Formula; Symmetry; System; Method; Remark; Result
ordered Ge0.5Si0.5O2; C2; (001) surface plane, slab thickness = 12.7 Å; r2SCAN; -; calculated min. direct gap 3.668 eV
WMoSe2Te2; P-6m2; -; r2SCAN; doubtful: it includes the strain energy of another functional's geometry; heat of formation -0.40 eV per atom
ordered Ga0.5Al1.5O3; R3; zirconium substituting for aluminum (site 3 of 3), sublattice concentration 1/12; PBEsol; -; "total spin moment ms of the cell 0.926 μ_B; largest on-site spin moment 0.474 μ_B"
Pb2ZrTiO6; I4mm; neutral Zr interstitial, 30-atom cell, from the pure elements; PBE; -; formation enthalpy 1.09 eV
Ga5N2P2As; R3m; (11-20) surface plane, slab thickness = 3.6 Å; LDA; -; "mean nearest-neighbour distance 2.023 Å; slab thickness between the outermost nuclei 2.815 Å; separation of the closest pair of atoms 1.830 Å"
Ta; Im-3m; substitutional vanadium impurity, sublattice concentration 1/32; PBE; -; "a-axis lattice constant 3.309 Å; average distance from the dopant site to its 8 nearest neighbors 2.817 Å; relative change in volume per atom -0.748 %"
HfNbS4; P-3m1; N substituting for S (next to 3 Hf), 6.25% N; r²SCAN+D3(BJ); -; "a-axis lattice constant 3.472 Å; lattice constant c 11.55 Å; average distance from the dopant site to its 3 nearest neighbors 2.035 Å; relative change in volume per atom -3.136 %"
CaSO4; F-43m; (110) surface plane, slab thickness = 12.0 Å; PBEsol; -; ionization potential (IP) 7.31 eV
W2MoSi6; Fmmm; neutral silicon-site vacancy (next to 1 Mo, 5 Si and 4 W), vs. pure elements, 27 atoms/cell; PBEsol; -; formation enthalpy 3.06 eV
LiBS2; I-42d; -; PBE; -; bulk modulus 71 GPa
ordered W0.5Mo0.5N; P63/mmc; titanium substituting for tungsten, sublattice concentration 1/8; PBEsol; -; substitution energy -3.62 eV
Cu4OS; P-43m; -; MACE-MPA-0 (machine-learned potential); without LO-TO splitting; maximum zone-center phonon frequency (no LO-TO splitting) 461 cm^-1
filled skutterudite LaFe4P12; -; manganese substituting for iron, 12.5% Mn doping; PBE; -; "DOS near EF (about ±0.4 eV) 0.292 states/eV per atom; near-EF spin polarization -36.29 %; total spin moment ms of the cell 2.404 μ_B; largest on-site spin moment 1.955 μ_B"
alpha-SnO; P4/nmm; atomically thin sheet, 3-layer slab; vdW-DF; -; energy of cleavage 0.29 J/m2
Ti4O5; I4/m; (100) surface plane, slab thickness = 6.6 Å; LDA; -; DOS near EF (about ±0.2 eV) 0.390 states/eV per atom
BiOI; Pnma; -; LDA; -; directional harmonic mean hole mass ⟨1/mh*⟩⁻¹ 0.706 m₀